crystal  space group  case  method  remark  result
Zr₂S  P6₃/mmc  hafnium-on-zirconium substitution (Hf_Zr), 1 in 16  OFR2  doubtful: it includes the strain energy of another functional's geometry  energy of substitution 0.08 eV
Ru₂SrO₆  P-31m  magnesium-on-strontium substitution (Mg_Sr), 25% Mg  DFT-PBEsol  -  calculated ε(lowest unoccupied) − ε(highest occupied) 0.000 eV
CrNb₅CN₅  Pm  hafnium-on-niobium substitution (Hf_Nb) (site 2 of 5), 1 in 10  hybrid DFT (HSE06)  not the ground state; doubtful  total magnetic moment per cell 5.884 Bohr magnetons
ZrSnBr₆  R-3  selenium-on-bromine substitution (Se_Br), 1 in 24  DFT (r2SCAN)  -  total magnetic moment per cell 1 Bohr magnetons; largest local magnetic moment (spin contribution) 0.312 Bohr magnetons